{"formula": "an extra Ni atom in amorphous La2Si2O7", "case": "charge +1, Fermi level at mid-gap, mean over cells' lowest sites", "xc": "PBEsol on r2SCAN geometries", "remark": "not checked against measurements; a learned potential made the glass; the glass settled further in some cells", "E_sol vs. bulk Ni [eV]": 1.30, "insertion energy relative to an isolated Ni atom [eV]": -4.16}
{"formula": "an extra Ag atom in silicon-rich hydrogenated amorphous silicon nitride (SiN:H) with 13% H", "case": "charge 0, mean over cells' lowest sites", "xc": "DD-PBE0 on r2SCAN geometries", "remark": "not checked against measurements; the glass is a bond-switching model; the guest binds to a flaw of the glass in some cells", "insertion energy relative to an isolated Ag atom [eV]": -0.20}
{"formula": "TaN", "sg": "P6̄2m, No. 189", "case": "interstitial titanium (Tiᵢ)", "xc": "RPBE on r2SCAN geometries", "remark": "not checked against measurements; may not be converged with the cell's size", "E_sol(Ti) vs. bulk Ti [eV]": 8.08}
{"formula": "TiTaN₂", "sg": "I4₁/amd, No. 141", "case": "palladium on the tantalum site (PdTa), an ordered alloy", "xc": "PBEsol on r2SCAN geometries", "remark": "not checked against measurements", "solution energy of Pd relative to bulk Pd and bulk Ta [eV]": 3.97}
{"formula": "WSi₂", "sg": "I4/mmm, No. 139", "case": "rhodium on the silicon site (RhSi)", "xc": "optB86b-vdW on r2SCAN geometries", "remark": "not checked against measurements; may not be converged with the cell's size", "solution energy of Rh relative to bulk Rh and bulk Si [eV]": 2.01}
{"formula": "Ni₃Si", "sg": "Pm3̄m, No. 221", "case": "platinum on the silicon site (PtSi)", "xc": "optB86b-vdW on r2SCAN geometries", "remark": "not checked against measurements", "solution energy of Pt relative to bulk Pt and bulk Si [eV]": 2.52}
{"formula": "zirconium interstitial in hydrogenated silicon nitride glass (SiN:H), 20 at.% hydrogen", "case": "charge +1, Fermi level at mid-gap, mean over cells' lowest sites", "xc": "r2SCAN+rVV10 on r2SCAN geometries", "remark": "not checked against measurements; the glass is a bond-switching model; the guest binds to a flaw of the glass in some cells", "E_sol vs. bulk Zr [eV]": -0.25, "insertion energy relative to an isolated Zr atom [eV]": -6.20}
{"formula": "single interstitial Zr atom in a-HfO₂", "case": "charge +4, Fermi level at mid-gap, mean over cells' lowest sites", "xc": "HSE06 on r2SCAN geometries", "remark": "not checked against measurements; a learned potential made the glass", "insertion energy relative to an isolated Zr atom [eV]": -10.25}
{"formula": "sp²-bonded a-BN with one extra Sb atom", "case": "charge +1, Fermi level at mid-gap, mean over cells' lowest sites", "xc": "DD-PBE0 on r2SCAN geometries", "remark": "not checked against measurements; the glass is a bond-switching model; the guest binds to a flaw of the glass in some cells; the glass settled further in some cells", "insertion energy relative to an isolated Sb atom [eV]": -1.01}
{"formula": "a-WO₃", "case": "one N2 molecule, at one cell's lowest site, centred 3.02 Å from the nearest atom of the undisturbed glass, closest contact N to W 2.62 Å", "xc": "PBE0-D3(BJ) on r2SCAN+rVV10 geometries", "remark": "not checked against measurements; a learned potential made the glass; its cells are open ones, with large voids", "incorporation energy E_inc (free-gas reference, negative means bound) [eV]": -0.37}
{"formula": "single interstitial Au atom in a-HfO₂", "case": "charge +1, Fermi level at mid-gap, mean over cells' lowest sites", "xc": "r2SCAN+rVV10 on r2SCAN geometries", "remark": "not checked against measurements; a learned potential made the glass", "E_sol vs. bulk Au [eV]": 1.85, "insertion energy relative to an isolated Au atom [eV]": -1.97}
{"formula": "Pd₂Si", "sg": "P6̄2m, No. 189", "case": "manganese on the silicon site (MnSi), the lowest of the inequivalent sites, rich limits set by the pure elements or spontaneous vacancies, ignoring other compounds", "xc": "optB86b-vdW on r2SCAN geometries", "remark": "not checked against measurements", "heat of solution of bulk manganese at the Pd-rich limit [eV]": -0.40, "heat of solution of bulk manganese at the Si-rich limit [eV]": 1.63}
{"formula": "RhSi", "sg": "Pnma, No. 62", "case": "ruthenium on the silicon site (RuSi), rich limits set by the pure elements or spontaneous vacancies, ignoring other compounds", "xc": "PBEsol on r2SCAN geometries", "remark": "not checked against measurements", "heat of solution of bulk ruthenium at the Rh-rich limit [eV]": 2.42, "heat of solution of bulk ruthenium at the Si-rich limit [eV]": 4.19}
{"formula": "interstitial Ag atom in organosilicate glass (SiCOH) with 25% CH₂ bridges", "case": "charge -1, Fermi level at mid-gap, mean over cells' lowest sites", "xc": "DD-PBE0 on r2SCAN geometries", "remark": "not checked against measurements; the glass is a bond-switching model", "insertion energy relative to an isolated Ag atom [eV]": 1.41}
{"formula": "Ta₅N₆", "sg": "P6₃/mcm, No. 193", "case": "V_Ta–O complex, the lowest of the inequivalent Ta sites, O next to 2 Ta and 4 N, including the vacancy's formation, O taken from H2O with release of H2, removed Ta referred to the pure element", "xc": "DFT (r2SCAN)", "remark": "not checked against measurements; the real crystal is probably full of vacancies, unlike this ideal one; a site further from the vacancy may bind it more", "solution energy E_sol excluding zero-point energy [eV]": 3.12, "ZPE-corrected solution energy [eV]": 2.93}
{"formula": "single interstitial Mo atom in a-ZrO₂", "case": "charge +5, Fermi level at mid-gap, mean over cells' lowest sites", "xc": "HSE06 on r2SCAN geometries", "remark": "not checked against measurements; a learned potential made the glass", "insertion energy relative to an isolated Mo atom [eV]": -6.44}
{"formula": "Ta", "sg": "Im3̄m, No. 229", "case": "interstitial palladium (Pdᵢ)", "xc": "optB86b-vdW on r2SCAN geometries", "remark": "not checked against measurements", "E_sol(Pd) vs. bulk Pd [eV]": 3.53}
{"formula": "single interstitial B atom in a-TiN", "case": "relaxed from the largest voids, mean over sites", "xc": "DFT (r2SCAN)", "remark": "not checked against measurements; a learned potential made the glass; an estimate, as the glass settled further at some sites", "E_sol vs. bulk B [eV]": 0.66}
{"formula": "Mo₃Si", "sg": "Pm3̄n, No. 223", "case": "interstitial boron (Bᵢ), most stable site, B taken from α-rhombohedral B", "xc": "r2SCAN+rVV10 on rescaled r2SCAN geometries", "remark": "not checked against measurements", "solution energy E_sol excluding zero-point energy [eV]": 3.49}
{"formula": "WN", "sg": "Pm3̄m, No. 221", "case": "iron on the nitrogen site (FeN), rich limits set by the pure elements or spontaneous vacancies, ignoring other compounds", "xc": "DFT (r2SCAN)", "remark": "not checked against measurements", "heat of solution of bulk iron at the W-rich limit [eV]": 1.58, "heat of solution of bulk iron at the N-rich limit [eV]": 2.53}
{"formula": "W dissolved interstitially in a-SiCN:H with 39% H", "case": "charge 0, mean over cells' lowest sites", "xc": "r2SCAN+rVV10 on r2SCAN geometries", "remark": "not checked against measurements; the glass is a bond-switching model; the glass settled further in some cells", "E_sol vs. bulk W [eV]": 3.43, "insertion energy relative to an isolated W atom [eV]": -4.93}
{"formula": "single interstitial Mo atom in a-Y₂Si₂O₇", "case": "charge +4, Fermi level at mid-gap, mean over cells' lowest sites", "xc": "r2SCAN+rVV10 on r2SCAN geometries", "remark": "not checked against measurements; a learned potential made the glass", "E_sol vs. bulk Mo [eV]": 3.14, "insertion energy relative to an isolated Mo atom [eV]": -2.84}
{"formula": "RuTi", "sg": "Pm3̄m, No. 221", "case": "iridium on the ruthenium site (IrRu)", "xc": "RPBE on r2SCAN geometries", "remark": "not checked against measurements", "solution energy of Ir relative to bulk Ir and bulk Ru [eV]": -0.40}
{"formula": "TaSi₂", "sg": "P6₂22, No. 180", "case": "interstitial iron (Feᵢ)", "xc": "DFT (r2SCAN)", "remark": "not checked against measurements", "E_sol(Fe) vs. bulk Fe [eV]": 1.99}
{"formula": "TiN", "sg": "Fm3̄m, No. 225", "case": "rhodium on the nitrogen site (RhN)", "xc": "DFT (r2SCAN)", "remark": "not checked against measurements", "Rh impurity formation energy, referenced to bulk Rh and N₂ [eV]": 6.99}
{"formula": "NbN", "sg": "P6̄m2, No. 187", "case": "interstitial gold (Auᵢ)", "xc": "PBEsol on r2SCAN geometries", "remark": "not checked against measurements; it pushes an atom of N off its site", "E_sol(Au) vs. bulk Au [eV]": 13.04}
{"formula": "Ti", "sg": "P6₃/mmc, No. 194", "case": "interstitial lithium (Liᵢ)", "xc": "PBEsol on r2SCAN geometries", "remark": "not checked against measurements", "E_sol(Li) vs. bulk Li [eV]": 2.70}
{"formula": "ScAl", "sg": "Pm3̄m, No. 221", "case": "antimony on the aluminum site (SbAl)", "xc": "PBEsol on r2SCAN geometries", "remark": "not checked against measurements", "solution energy of Sb relative to bulk Sb and bulk Al [eV]": 0.13}
{"formula": "RhAl", "sg": "Pm-3m", "case": "Zr on Al's site, rich limits set by the pure elements or spontaneous vacancies, ignoring other compounds", "xc": "optB86b-vdW on r2SCAN geometries", "remark": "not checked against measurements", "heat of solution of bulk zirconium at the Rh-rich limit [eV]": -1.11, "heat of solution of bulk zirconium at the Al-rich limit [eV]": 0.62}
{"formula": "single interstitial Ir atom in a-Y₂O₃", "case": "charge -1, Fermi level at mid-gap, mean over cells' lowest sites", "xc": "PBEsol on r2SCAN geometries", "remark": "not checked against measurements; a learned potential made the glass", "E_sol vs. bulk Ir [eV]": 3.02, "insertion energy relative to an isolated Ir atom [eV]": -5.35}
{"formula": "IrSi", "sg": "Pnma, No. 62", "case": "lanthanum on the iridium site (LaIr)", "xc": "optB86b-vdW on r2SCAN geometries", "remark": "not checked against measurements", "solution energy of La relative to bulk La and bulk Ir [eV]": 2.52}
{"formula": "interstitial Ca in a-Si:H with 10 at.% H", "case": "charge +1, Fermi level at mid-gap, mean over cells' lowest sites", "xc": "PBEsol on r2SCAN geometries", "remark": "not checked against measurements; a learned potential made the glass; the glass settled further in some cells; charge or spin leaves the guest in some cells; this method may prefer other sites", "E_sol vs. bulk Ca [eV]": -1.25, "insertion energy relative to an isolated Ca atom [eV]": -3.36}